Computed values

We ran PBE+U on Cr2 Ga2 Ge1 O8 [C2/m] and found that its magnetization M is 0.46 μB/atom.
We ran LDA (VWN) on Ga2 Pd2 Sm1 [I4/mmm] and found that its magnetization M is 1.20 μB/atom.